TiHNCl* → TiNCl* + H* on N/Ti-terminated TiN(100) by harmonic transition-state theory on optB88-vdW//rev-vdW-DF2 (remark: the same calculation in rev-vdW-DF2 missed its lab check on barriers) → log10 of the forward rate constant in s⁻¹ at 200 °C -4.4, log10 of the forward rate constant in s⁻¹ at 300 °C -1.3, log10 of the forward rate constant in s⁻¹ at 400 °C 0.9, common logarithm of the rate constant of the back reaction in s⁻¹ per site, at 300 °C and unit coverages 8.1
a free-standing (010) film of 6 cation layers cut from polar orthorhombic (Pca21) HfO2, polar axis c, with 1 NH3 taken up on each face per 26 Å² cell by one-shot HSE06 on r2SCAN+rVV10 orbitals and geometries (remark: not checked against measurements; sensitive to the arrangement of H) → ionisation potential shift relative to the clean slab (measured from the bulk valence band maximum, averaged over the two faces) -2.07 eV
reduced-density amorphous InGaZnO4 (ρ = 5.24 g cm⁻³), Ga atom (bonded to 5 O; 3.09 Å from the defect) at interstitial H (charge -1; as H on metal; nearest metals Ga at 1.6 Å, In at 2.0 Å, Ga at 2.9 Å, Ga at 3.1 Å and Ga at 3.1 Å) by LAK on r2SCAN geometries (remark: such values missed their lab check; a learned potential made the glass; usually not the lowest form at this charge) → NQCC C_Q for Ga-71 17.6 MHz
SiMe3(NHSiMe3) adsorbed on bare α-Al2O3(0001), coverage 0.73 per nm², intact by rev-vdW-DF2//r2SCAN+rVV10 (remark: not checked against measurements) → adsorbate binding energy E_b (more negative = stronger binding) -1.72 eV
α-PbO2-type TiO2 co-doped with 1 Y on Ti sites and 1 Cl on O sites in 8 formula units, energetically preferred among sampled configurations, mechanically free by HSE06 on r2SCAN+rVV10 geometries (remark: the same calculation in r2SCAN+rVV10 missed its lab check; the α-PbO2-type cell is partly reconstructed; functionals give different forms of the α-PbO2-type cell; these methods wrongly put other TiO2 phases below rutile; the α-PbO2-type cell's phonons weren't tested) → energy relative to rutile 54.5 meV per formula unit
SiH3(NMe2) adsorbed on bare rutile TiO2(110), intact molecule, surface coverage 0.87 nm^-2 by rev-vdW-DF2//r2SCAN+rVV10 (remark: not checked against measurements; depends on the slab's thickness; at best metastable, as a reacted form is lower in r2SCAN+rVV10) → adsorbate binding energy E_b (more negative = stronger binding) -0.99 eV
diamond cubic Si, substitutional Ga atom next to a Si vacancy, charge 0, spin 1/2, about Cs symmetry, nucleus: Si with 4 Si at 2.35 to 2.36 Å, 3.83 Å from the atom with the most spin, mean of 2 alike by PBEsol on HSE06 geometries → site spin magnetisation (Voronoi-cell integration) 0.034 electrons
missing O atom near the interface of amorphous Al2O3 with amorphous InGaZn4O7, 3-coordinated site (all Al) in amorphous Al2O3, 5.1 Å away from interface 2 by HSE06 hybrid DFT (remark: one site in one model; one charge is only metastable; this method missed its lab check) → defect level (+1/0) above E_V of a-InGaZn4O7 3.45 eV, trap level (+1/0) below E_C of a-InGaZn4O7 -0.98 eV, defect level (+1/0) above E_V of a-Al2O3 3.27 eV, trap level (+1/0) below E_C of a-Al2O3 2.17 eV
bare RuAl(110), Si atom (in Cl2Si; bonded to 2 Cl, and to Ru of the surface) of reacted SiCl4 (split into Cl2Si (on Ru) and 2 × Cl (on Al and Ru)), coverage 1.00 per nm² by r2SCAN+rVV10 (remark: other products may be lower) → distance from Si to its nearest bonded Cl neighbour 2.05 Å, largest bond length d(Si–Cl) 2.15 Å, distance from adsorbate Si to the bonded surface Ru atom 2.18 Å, vertical position with respect to the top non-H surface atom prior to adsorption 2.1 Å
shorted capacitor with tetragonal (P42/nmc) Hf0.5Zr0.5O2(100) meeting the terminal Si plane of CoSi2(001) at both interfaces, 8 cation planes thick, ordered alloy, clamped to the polar phase's lattice, pseudocubic indices, fourfold axis in the plane along the polar phase's long axis, fluorite-type CoSi2 strained to fit the film, abrupt single-domain model by PBEsol on r2SCAN+rVV10 geometries (remark: not checked against measurements; the electrode is strained by up to 5.1%; the film didn't stay uniform, so its phase and any polarization are only the starting ones) → energy relative to the same capacitor with the film in the polar phase 40 meV per formula unit
gaseous nacnac, name: the neutral radical of the N,N'-dimethyl-2,4-pentanediiminato ligand by B2GP-PLYP-D3(BJ)//ωB97X-D3(BJ) (remark: spin-contaminated) → electron affinity E(optimized neutral) − E(optimized anion) 1.85 eV
B3Ru7 (space group No. 186), r2SCAN-relaxed structure by r2SCAN+SOC + Boltzmann transport with a constant mean free path (remark: the same calculation in r2SCAN missed its lab check) → Hall carrier concentration n_H at 295 K (from the magnitude of the mean R_H) 2.79 ×10²² cm⁻³, Hall mobility per nanometre of carrier mean free path (T = 295 K) 1.45 cm² V⁻¹ s⁻¹
clean (110)-oriented GaAs surface, surface Ga atom (bonded to 3 As, and to N of the adsorbate; 0.2 Å below the adsorbate-free surface's top heavy atom) beside intact adsorbed SiMe3(NMe2), adsorbed at an areal density of 0.74/nm² by r2SCAN ΔSCF on r2SCAN+rVV10 geometries (remark: its lab check passed, but had no case like this) → gallium 2p3/2 core-electron binding energy shift (ΔCEBE) from the same level in the substrate 0.12 eV, initial-state Ga 2p3/2 chemical shift referenced to the substrate signal -0.15 eV, final-state term of ΔE_B(Ga 2p3/2) relative to the substrate peak 0.27 eV
Y_ad on free-standing ML 2H-MoSe2 by HSE06 hybrid DFT (remark: the same atoms are lower as another defect; the spin is unsure; may be a broken-symmetry spin state; such sites, shapes and spins missed their lab check) → net spin polarization N_↑ − N_↓ in the -1 charge state 2 μ_B
4H-CSi (space group No. 186), Cu replacing Si, 4H polytype, charge 0, spin 3/2, on the hexagonal site of Si, about C3v symmetry, nucleus: Cu with 4 C at 2.01 to 2.02 Å, part of the defect and with the most spin by DD-PBE0 on HSE06 geometries (remark: not checked against measurements) → ⁶³Cu NQCC (eQV_zz/h) -2.45 MHz
reaction B2* → 2 B* on Al-terminated Al3Ti(110) by harmonic transition-state theory on r2SCAN+rVV10//rev-vdW-DF2 (remark: the same calculation in rev-vdW-DF2 missed its lab check on barriers; the saddle has no imaginary mode on a rigid slab; a lower path, on which other bonds change too, may exist) → log10 of the forward rate constant in s⁻¹ at 200 °C -12.4, log10 of the forward rate constant in s⁻¹ at 300 °C -7.8, log10 of the forward rate constant in s⁻¹ at 400 °C -4.7
interstitial Na in a-C:H (36 at.% H), total charge 0, sample mean over the set of cells by DD-PBE0 on r2SCAN geometries (remark: not checked against measurements; the glass is a bond-switching model; charge or spin leaves the guest in some cells) → barrier to diffuse 10 Å from its lowest-energy site 1.18 eV
α-PbO2-type TiO2 co-doped with 1 Mg on Ti sites and 2 F on O sites in 16 formula units, lowest in energy of the arrangements tried, cell shape and volume relaxed, space group C2 by HSE06 on r2SCAN+rVV10 geometries (remark: not checked against measurements; the α-PbO2-type cell's phonons weren't tested) → calculated energy gap 4.29 eV
Ir(CH2CHCH2)(CO)* → Ir(CO)* + CH2CHCH2* step on the Si-terminated IrSi(011) surface, indexed with b < a < c by harmonic transition-state theory on r2SCAN+rVV10//rev-vdW-DF2 (remark: the same calculation in rev-vdW-DF2 missed its lab check on barriers) → log10 of the forward rate constant in s⁻¹ at 200 °C 7.3, log10 of the forward rate constant in s⁻¹ at 300 °C 8.3, log10 of the forward rate constant in s⁻¹ at 400 °C 9.0, common logarithm of the rate constant of the back reaction in s⁻¹ per site, at 300 °C and unit coverages 7.7
[Fe(H2O)6]³⁺ + NH3 ⇌ [Fe(NH3)(H2O)5]³⁺ + H2O in water by ωB97M-V/SMD//B3LYP-D4 with 12 explicit outer waters (remark: this method missed its lab check; the method's mean absolute error on like measurements is 1.8 log units) → binding constant expressed as log10 K at 25 °C 3.5, standard-state reaction Gibbs free energy (25 °C) -20.0 kJ mol⁻¹
single layer of SnS-type GeS, biaxial strain ε = +4%, relaxation started from a polar configuration by HSE06 on r2SCAN+rVV10 geometries (remark: not checked against measurements) → zone-center VBM energy with the top-side vacuum level set to zero -5.636 eV, CB edge position (0.75 of the way from the zone centre to Y) vs. top vacuum level -3.000 eV
the aqueous cleavage of the Si-H bond of SiHF2-H by HF, 3 further explicit waters, etchant at 1 mol/L, associative path by ωB97M-V/C-PCM//B3LYP-D4 (remark: this method missed its lab check) → Gibbs energy change ΔG for forming the prereaction complex from the separated reactants at 25 °C 28.7 kJ mol⁻¹, relative Gibbs free energy of TS1 (Si-F bond forming and 2 H transfers, 25 °C, separated reactants set to zero) 32.0 kJ mol⁻¹, ΔG_IM relative to the sum of the isolated reactants (adduct intermediate, T = 25 °C) 19.8 kJ mol⁻¹, ΔG_TS2 (Si-H breaking + H transfer, T = 25 °C, relative to the free reactants) 61.2 kJ mol⁻¹, Gibbs free energy of the product complex relative to the separated reactants at 25 °C -70.5 kJ mol⁻¹
gaseous CoMe2, name: dimethylcobalt by CCSD(T)//ωB97X-D3(BJ) (remark: not checked against measurements) → AIE 7.66 eV, electron affinity E(optimized neutral) − E(optimized anion) 1.47 eV, vertical detachment energy of the anion 1.32 eV
NH4⁺-assisted Si–O cleavage by aqueous HF2⁻ in the Si(OH)2F-OSiH3 model of SiO2, extra explicit H2O: 3, etchant: 1 mol/L, preassociated, mechanism: associative by LC-ωPBE-D3(BJ)/SMD//B3LYP-D4 (remark: this method missed its lab check; the change with temperature is unreliable) → log10 k (Eyring, per bond, k in s⁻¹, 80 °C, 1 M preassociated etchant) 4.2
Si dangling bond (backed by three Si) with added OH near the interface of HfO2 on Si(001), 0.7 Å from the bottom HfO2/Si(001) interface (interface 2), on the Si side by HISS (remark: one site in one model; the site was built around H, so may be tight; a lower structure may be missing; the passivant also bonds to other atoms; a nearby site is lower; a lower state of another sort isn't counted; not checked against measurements) → passivation reaction energy (negative if exothermic) exchanging atoms with O2 molecules and H2 molecules (Fermi level at mid-gap of Si) -5.05 eV, H2O passivation energy E_pass with 1/2 H2 evolved (E_F = E_v + E_g/2 of Si, exothermic if negative) -2.29 eV
w-AlN, Cr replacing Al, most stable geometry for each charge state by r2SCAN meta-GGA (remark: not checked against measurements) → relaxation volume for q = +1, E_F at the VBM 0.9 Å3, V_rel (q = +1, E_F = CBM) 7.7 Å3, gradient of formation energy against tensile biaxial strain, (001) plane, charge +1, p-type limit (E_F at VBM) 67 meV/%, ∂E_form/∂ε for [100] uniaxial loading with free lateral relaxation, tensile strain positive, charge +1, Fermi energy at the VBM 24 meV/%
the reactant complex of the gas-phase ligand exchange Mo(CH2CHCH2)Cp(CO)2 + AlH3 → MoH(CH2CHCH2)(CO)2 + AlH2Cp, singlet by PBE0-D3(BJ)//ωB97X-D3(BJ) (remark: not checked against measurements) → enthalpy minus the summed enthalpies of the isolated reactants, all at 298 K -61.5 kJ mol⁻¹
clean Cu(100) surface after uptake of 15.8 Br atoms/nm², 1.01 nm² surface cell by r2SCAN+rVV10 (remark: a rebuilt layer, which a real surface needn't reach; from a provisional projection) → average back-bond ICOHP to Cu before surface modification (bonds that stay intact, surface Cu that receives 2 added Br) -0.85 eV, post-modification mean ICOHP of surviving Cu-Cu back bonds at surface Cu bonded to 2 added Br -0.82 eV
the gas-phase reaction IrF3 + NH3 → IrF2(NH2) + HF by PBE0-D3(BJ) (remark: not checked against measurements; a ground state's spin is unsure) → ΔH_rxn at 298 K -77.1 kJ mol⁻¹, reaction entropy at 298 K and 1 bar -28 J/(mol K)
the reaction CHNH2* → CNH2* + H* on N-terminated ε-TaN(10-11) by r2SCAN+rVV10//rev-vdW-DF2 (remark: not checked against measurements) → surface reaction energy ΔE, each adsorbate in its own cell -0.35 eV
aqueous cleavage of the Si-O bond of SiF3-OB(OH)3⁻ (a cluster model of borosilicate glass) by water (helped by H3PO4), with 3 extra explicit water molecules and 1 M etchant, via an associative route by ωB97M-V/SMD//B3LYP-D4 (remark: this method missed its lab check; the change with temperature is unreliable) → Gibbs free energy barrier at 80 °C (largest rise from the reactants or any preceding minimum) 38.2 kJ mol⁻¹, log10 of the per-bond transition state theory rate in s⁻¹ at 80 °C in 1 M etchant 7.2, Gibbs free energy barrier at 160 °C (largest rise from the reactants or any preceding minimum) 58.1 kJ mol⁻¹, log10 of the per-bond transition state theory rate in s⁻¹ at 160 °C in 1 M etchant 5.9
O2 on Ni-terminated δ-Ni2Si(100), indexed with b < a < c by rev-vdW-DF2 (remark: some starts fell apart, so it may be short-lived) → zero-point energy change on adsorption (ΔZPE) 0.04 eV, Bader charge on the adsorbate (net) -1.25 e, work function change upon adsorption at one adsorbate per 1.05 nm² 0.56 eV, top harmonic vibrational frequency of the adsorbed species 630 cm-1